Computed values

Crystal, Symmetry, Method, Formation enthalpy [eV/atom], experiment
aluminum tin oxide Al₂SnO₅, #63, PBE0, -2.53, -
BaRh₂Ge₄S₆, #61, HSEsol, -0.95, -
platinum selenide PtSe₄, #14, rev-vdW-DF2, -0.17, -
cobalt oxide Co₅O₈, #12, DFT (r2SCAN), -1.21, -
Ba₁₆O₁₅Cl, #229, r2SCAN0, -2.68, -
Ca-Ni-In compound Ca₃Ni₈In₄, #186, DFT (PBEsol), -0.28, -
K-Ag-Zn compound KAg₉Zn₂, #141, DFT (r2SCAN), 0.00, -
CuAl5Se8, F-43m, DFT (r2SCAN), -0.91, -
Ca-Pd-Bi compound CaPdBi, #62, DFT (r2SCAN), -0.82, -
Sc-Zr-Os-Cd compound Sc₂ZrOs₂Cd, #123, DFT (r2SCAN), -0.53, -
MgCdO2, I-42d, DFT (r2SCAN), -2.00, -
brownmillerite Sr₂MnGaO₅, -, DFT (r2SCAN), -2.62, -
Y-Ir-In compound Y₄IrIn, #216, DFT (PBEsol), -0.59, -
antiperovskite Mn3GaC, Pm-3m, optB86b-vdW, -0.15, -
corundum-type Ga₂O₃, -, r2SCAN+U, -2.16, "Ga2O3 (β, monoclinic, C2/m): formation enthalpy = -1089.1 kJ/mol"
ruthenium gallium silicide Ru₁₆GaSi₁₅, #225, DFT (r2SCAN), -0.64, -
calcium aluminum antimonide Ca₃AlSb₃, #62, DFT (r2SCAN), -1.02, -
scandium mercury sulfide Sc₃HgS, #62, r2SCAN+rVV10, -1.12, -
magnesium zinc selenide Mg₃ZnSe₄, #31, DFT (r2SCAN), -1.31, -
GeVO4, I41md, r2SCAN+U, -2.20, -
manganese nickel arsenide MnNiAs, #189, DFT (r2SCAN), -0.40, -
NaScTe2, R-3m, r2SCAN+rVV10, -1.41, -
PbSb2O6-type CaSb2O6, P-31m, DFT (r2SCAN), -2.06, -
calcium silver magnesium selenide Ca₇Ag₁₆MgSe₁₆, #164, r2SCANh, -0.99, -
barium aluminum telluride BaAl₂Te₄, #125, r2SCAN+rVV10, -1.06, -
Na-Au-Zn compound NaAu₂Zn₃, #191, DFT (r2SCAN), -0.25, -
TaNb2Te6, C2/m, r2SCAN+D4, -0.50, -
Sc₄As₃Te, #65, r2SCAN+rVV10, -1.56, -
cesium neodymium oxide CsNdO₂, #194, DFT (r2SCAN), -2.75, -
holmium tungsten oxide Ho₂WO₆, #13, DFT (r2SCAN), -3.36, -
Bi₈VSb₇O₃₂, #2, DFT (r2SCAN), -1.56, -
Ag8Cd4SnSi3S16, I-4m2, r2SCANh, -0.56, -